{"compound": "Si", "space_group": "Fd-3m", "system": "shear displacement of 1/2[1-10] across the (111) slip plane, shuffle set, 3% compressive strain normal to the slip plane, including work against the constant normal stress", "method": "PBEsol on r²SCAN geometries", "remark": "not checked against measurements", "unstable stacking fault energy γ_usf with relaxation only normal to the slip plane [mJ/m²]": 1317}
{"compound": "a-In–Ga–Zn–O with cation ratio In:Ga:Zn = 3:2:1", "system": "O atom (bonded to 2 In and 2 Ga at 1.88 to 2.24 Å), defect-free quenched configuration #2", "method": "r2SCAN", "remark": "such values missed their lab check; a learned potential made the glass; the sign means little, as η is near 1", "¹⁷O C_Q [MHz]": 2.93, "η_Q": 1}
{"compound": "dimethylamine adsorbed on an adsorbate-free Ir(111) surface", "system": "coverage 0.98 × 10¹⁴ cm⁻², molecular state", "method": "vdW-DF2", "remark": "the same calculation in r2SCAN+rVV10 missed its lab check", "ΔE_ads (negative means binding) [eV]": -1.12}
{"compound": "N on Si's site with added H near the interface of Al2O3 on Si(001)", "system": "3.5 Å into the Si from interface 1, the upper (001) face of Si against Al2O3", "method": "r2SCAN", "remark": "one site in one model; the passivant doesn't stay bonded at the defect; this method missed its lab check", "relaxed Si-H bond length, charge 0 [Å]": 1.478, "harmonic wavenumber of the Si-H stretching vibration for charge state 0 [1/cm]": 2235, "anharmonic silicon-hydrogen stretching wavenumber, charge 0 [1/cm]": 2147, "harmonic Si-D stretch wavenumber at charge state 0 [1/cm]": 1608, "anharmonic Si-D stretching frequency, charge state 0 [1/cm]": 1563}
{"compound": "lone cobalt atom on a free-standing one-layer 1H-WSe2 membrane with a small pore of two neighbouring missing Se columns", "method": "HSE06+rVV10 on r²SCAN+rVV10 geometries", "remark": "the same calculation in r2SCAN+rVV10 missed its lab check", "binding energy at the global-minimum site with respect to the free atom, positive if bound [eV]": 3.45, "E_TS − E_free atom for penetration through the sheet [eV]": -2.20, "energy at the most stable site relative to an adatom on the pristine sheet [eV]": -2.66, "saddle-point energy for permeation through the sheet, relative to an adatom on the pristine sheet [eV]": -1.41}
{"compound": "MeOH adsorbed on amorphous InGaZnO4 with 6.9 OH per nm²", "system": "coverage 0.86 per nm², reacted: split into CH3O (on Ga) and H (on O), 1 O-H bond opened", "method": "r²SCAN+rVV10", "remark": "not checked against measurements; one small patch, and a learned potential made the glass; the surface is metastable, as it has a lower form; other products may be lower", "energy change on reactive adsorption of the gas-phase molecule (negative if exothermic) [eV]": -1.23}
{"compound": "a-In–Ga–Zn–O with cation ratio In:Ga:Zn = 4:2:3", "system": "O atom (bonded to 3 In and 1 Zn; 3.09 Å from the defect) at interstitial H (charge -1; as H on metal; nearest metals Zn at 1.6 Å, In at 2.1 Å, In at 2.9 Å, In at 3.0 Å and In at 3.1 Å)", "method": "LAK on r²SCAN geometries", "remark": "such values missed their lab check; a learned potential made the glass; usually not the lowest form at this charge", "¹⁷O C_Q [MHz]": -1.60}
{"compound": "cubic BAs", "space_group": "F-43m", "system": "Al on B's site, in the growth that favours it most, with chemical potentials relative to the elements of -1.25 eV for Al and -0.24 eV for B", "method": "r²SCAN with HSE06 band edges", "remark": "not checked against measurements", "ΔE_f(q = 0) with the Fermi energy at the VBM [eV]": 2.06, "formation energy with the Fermi level at midgap [eV]": 2.06}